crystal, symmetry, theory, V/N [Å³ per atom]
AsBi, C2/m, DFT (PBEsol), 27